Simulation summary

Task: estimate the r2SCAN result for TiSi2C3 in P3m1 (on the lattice of TaSi2C3).
Answer: frequency of the lowest Γ-point optical mode (negative values denote imaginary frequencies) 143.2 1/cm

Q: What does Stillinger-Weber (force field) give for Cd₄S₅Te₂Zn₃ in R3m ((0001)-plane biaxial strain: -0.5%)?
A: The frequency of the lowest Γ-point optical mode (negative values denote imaginary frequencies) is 29.63 1/cm.

Task: estimate the PBEsol result for ordered SnS₀.₄Se₀.₄Te₀.₂ in R3m.
Answer: frequency of the lowest Γ-point optical mode (negative values denote imaginary frequencies) 13.58 1/cm

Task: estimate the r2SCAN result for Cl₆CsV in F4̄3m.
Answer: frequency of the lowest Γ-point optical mode (negative values denote imaginary frequencies) 42.18 1/cm

Task: estimate the r2SCAN result for ordered HgSn₀.₅Si₀.₅As₂ in I4̄.
Answer: frequency of the lowest Γ-point optical mode (negative values denote imaginary frequencies) 24.14 1/cm, directionally averaged lattice thermal conductivity κL at 300 K 1.042 W/m·K, in-plane (⊥ c) lattice thermal conductivity at 300 K 1.131 W/m·K and orientation-averaged phonon thermal conductivity at 300 K for isotopically pure material 1.050 W/m·K

Q: What does r2SCAN give for ordered In₀.₈Al₀.₂As in I4̄?
A: The frequency of the lowest Γ-point optical mode (negative values denote imaginary frequencies) is 64.63 1/cm, the directionally averaged lattice thermal conductivity κL at 300 K is 15.10 W/m·K, the in-plane (⊥ c) lattice thermal conductivity at 300 K is 15.31 W/m·K, the lattice thermal conductivity κL along c at 300 K is 14.68 W/m·K and the orientation-averaged phonon thermal conductivity at 300 K for isotopically pure material is 15.12 W/m·K.

Q: What does r2SCAN give for GeHgLi₂S₂Te₂ in C2?
A: The frequency of the lowest Γ-point optical mode (negative values denote imaginary frequencies) is 39.84 1/cm, the average ε∞ is 7.166 and the long-wavelength index of refraction (isotropic average) is 2.677.

Q: What does PBEsol give for GaLuNa₂S₄ in I4̄ (cell parameters taken from LuAg₂GaS₄)?
A: The frequency of the lowest Γ-point optical mode (negative values denote imaginary frequencies) is -28.48 1/cm.

Q: What does r2SCAN give for Lu2PdAg in P4/mmm?
A: The frequency of the lowest Γ-point optical mode (negative values denote imaginary frequencies) is 67.94 1/cm.

Q: What does r2SCAN give for H₆K₂Pd in Fm3̄m (cell parameters taken from Rb₂PdH₆)?
A: The frequency of the lowest Γ-point optical mode (negative values denote imaginary frequencies) is 88.48 1/cm, the average ε∞ is 2.563, the long-wavelength index of refraction (isotropic average) is 1.601 and the Δn (ne − no) is 0.000.

Task: estimate the Stillinger-Weber (force field) result for ordered Cd₀.₇₅Zn₀.₂₅S₀.₂₅Te₀.₇₅ in R3m (under biaxial strain of +3% in the (112̄0) plane, other dimensions fixed).
Answer: frequency of the lowest Γ-point optical mode (negative values denote imaginary frequencies) 39.04 1/cm

Q: What does r2SCAN give for CuAgHgSnS4 in I-4 (+0.75% biaxial strain in the (001) plane)?
A: The frequency of the lowest Γ-point optical mode (negative values denote imaginary frequencies) is 32.59 1/cm.

Q: What does PBEsol give for C₄Nb₂SiTi in P3m1 (under uniaxial strain of +0.8% in the [112̄0] direction)?
A: The frequency of the lowest Γ-point optical mode (negative values denote imaginary frequencies) is 87.60 1/cm.

Q: What does PBEsol give for Ba₃Lu₂O₇ in I4/mmm ((110)-plane biaxial strain: -1%)?
A: The frequency of the lowest Γ-point optical mode (negative values denote imaginary frequencies) is 48.69 1/cm.

Task: estimate the r2SCAN result for BCa₃O₃Sb in P6₃/mmc.
Answer: frequency of the lowest Γ-point optical mode (negative values denote imaginary frequencies) 74.76 1/cm, directionally averaged lattice thermal conductivity κL at 300 K 2.815 W/m·K, in-plane (⊥ c) lattice thermal conductivity at 300 K 2.609 W/m·K and orientation-averaged phonon thermal conductivity at 300 K for isotopically pure material 2.847 W/m·K

Q: What does r2SCAN give for CdPSbSr₂ in Cmc2₁?
A: The frequency of the lowest Γ-point optical mode (negative values denote imaginary frequencies) is 50.54 1/cm.

Task: estimate the r2SCAN result for Al2NP in Pmn21 (at 3 GPa).
Answer: frequency of the lowest Γ-point optical mode (negative values denote imaginary frequencies) 103.2 1/cm, directionally averaged lattice thermal conductivity κL at 300 K 40.29 W/m·K and orientation-averaged phonon thermal conductivity at 300 K for isotopically pure material 40.30 W/m·K

Q: What does PBEsol give for ordered Sn₀.₁₂₅Ge₀.₂₅Si₀.₆₂₅ in P3m1?
A: The frequency of the lowest Γ-point optical mode (negative values denote imaginary frequencies) is 44.94 1/cm.

Q: What does HSE06+D3(BJ) give for ordered Zr₀.₅Ti₀.₅Se₂ in P2/m (under uniaxial strain of -1% in the [010] direction)?
A: The frequency of the lowest Γ-point optical mode (negative values denote imaginary frequencies) is -47.78 1/cm.

Task: estimate the SevenNet-l3i5 (machine-learned potential) result for Al₃Pd₂Sr in P6/mmm.
Answer: frequency of the lowest Γ-point optical mode (negative values denote imaginary frequencies) 80.73 1/cm

Q: What does PBEsol give for Au₂InPt in P4/mmm?
A: The frequency of the lowest Γ-point optical mode (negative values denote imaginary frequencies) is 73.30 1/cm.

Q: What does HSE06 give for B₄NP₂Sb in P4̄m2?
A: The frequency of the lowest Γ-point optical mode (negative values denote imaginary frequencies) is -209.9 1/cm.

Task: estimate the HSE03 result for MgPdPtZr in F4̄3m.
Answer: frequency of the lowest Γ-point optical mode (negative values denote imaginary frequencies) 77.52 1/cm

Q: What does PBEsol give for Br₃ClGeRb₂ in Immm?
A: The frequency of the lowest Γ-point optical mode (negative values denote imaginary frequencies) is -39.29 1/cm.

Q: What does PET-MAD-S 1.6 (machine-learned potential) give for Ru₃V₂Zr in P4/mmm?
A: The frequency of the lowest Γ-point optical mode (negative values denote imaginary frequencies) is 68.28 1/cm.

Task: estimate the HSE06 result for VB in Pnma (on the lattice of MnB).
Answer: frequency of the lowest Γ-point optical mode (negative values denote imaginary frequencies) 245.9 1/cm

Task: estimate the r2SCAN result for ordered TaW₀.₅Mo₀.₅ in Fm3̄m.
Answer: frequency of the lowest Γ-point optical mode (negative values denote imaginary frequencies) 169.2 1/cm

Task: estimate the PET-OMat-S (machine-learned potential) result for LaPdRhY in Amm2.
Answer: frequency of the lowest Γ-point optical mode (negative values denote imaginary frequencies) 71.35 1/cm

Task: estimate the PBEsol result for Br₄FrK₃ in Cmmm (cell parameters taken from FrRb₃Br₄).
Answer: frequency of the lowest Γ-point optical mode (negative values denote imaginary frequencies) 32.22 1/cm

Task: estimate the PBEsol result for KSeO2F in P21/m.
Answer: frequency of the lowest Γ-point optical mode (negative values denote imaginary frequencies) 45.79 1/cm

Q: What does optB88-vdW give for Cl₆Cs₂LiRh in P3̄m1?
A: The frequency of the lowest Γ-point optical mode (negative values denote imaginary frequencies) is 47.84 1/cm.

Task: estimate the PET-OMAD-S (machine-learned potential) result for CuS₃ScSn in P2₁/m.
Answer: frequency of the lowest Γ-point optical mode (negative values denote imaginary frequencies) 32.70 1/cm